IO6RhSr(11-20) (P312), d_slab = 5.2 Å; r2SCAN; calculated band-gap energy 1.10 eV
S7SeVW3 (P3m1), neutral tungsten vacancy (site 3 of 3), 36 atoms per supercell; r²SCAN+D3(BJ); mean outward NN displacement Δr around the defect -0.012 Å; largest host-atom relaxation distance 0.138 Å